Simulation summary

Cs2MoOCl5(100) surface [No. 107], 10.7 Å film by r²SCAN -> net magnetic moment μ 0.11 Bohr magnetons per atom
PdPS [No. 60], selenium substitutional on sulfur, 1 in 16 by HSE06+D3(BJ) (remark: doubtful: the cell isn't fully relaxed) -> theoretical maximum bandgap in the neighbourhood of the Fermi energy 1.702 eV, theoretical E_LUMO − E_HOMO 1.702 eV [observed: undoped PdPS (Pbcn): optical gap = 1.38 eV (single crystal, 298 K, optical transmission)]
NiAl2(100) surface [No. 12], 19.3 Å film by r²SCAN (remark: doubtful) -> DOS within ~0.2 eV of E_F 0.449 states/eV per atom
Pb2STe [No. 1], phosphorus substitutional on sulfur (site 2 of 3), 1 in 6 by PBEsol -> length of lattice vector a 4.322 Å, lattice parameter b 7.518 Å, cell parameter along the c axis 11.58 Å, average of the 6 shortest interatomic distances from the doping site 2.917 Å, relative variation of the volume per atom -1.161 %
Ba2GaAl4Si3 [No. 115], neutral barium on the gallium site, 40-atom cell, from the pure elements by MACE-MPA-0 (machine-learned potential) -> defect formation energy 2.57 eV
Mg4Rh3Cu(100) surface [No. 139], 4.4 Å film by PBEsol -> DOS within ~0.2 eV of E_F 0.916 states/eV per atom
Bi5SbS3Te6, neutral bismuth on the sulfur site (site 2 of 3) in a sheet, 30-atom cell by HSE06 (remark: doubtful: the cells may differ in a second way, such as a distortion that only some of them made, so their differences needn't come from the stated change) -> theoretical maximum bandgap in the neighbourhood of the Fermi energy 1.215 eV, theoretical E_LUMO − E_HOMO 0.000 eV
Mg2AuAg(110) surface [No. 225], 9.2 Å film by r2SCAN+D3(BJ)-ATM+SOC -> E_vac − E_F 4.12 eV
Sr2SnO4(110) surface [No. 64], 13.0 Å film by PBEsol -> conduction band minimum below the vacuum level 2.92 eV
HfTa3C2As2 [P3m1], Pb substituting for As (next to 3 Hf and 3 Ta), 1 in 8 by r²SCAN -> DOS within ~0.4 eV of E_F 0.254 states/eV per atom
Pd2P(110) surface [No. 36], 7.9 Å film by HSE06 (remark: doubtful: the cells may differ in a second way, such as a distortion that only some of them made, so their differences needn't come from the stated change) -> E_vac − E_F 4.85 eV
PdSn [No. 194] by r2SCAN+SOC -> DOS within ~0.2 eV of E_F 0.450 states/eV per atom, mean magnitude of the group velocity on the Fermi surface 8.459 10⁵ m/s